Simulation summary

r2SCAN+rVV10 gives RhReAs2Te2 (P21) a magnetic moment of 0.0 μ_B/atom.